- Sb3 Sc1 Se2 Te4 (Pm): PET-MAD-S 1.6+D3(BJ) (machine-learned potential) V/N 30.4 A^3/atom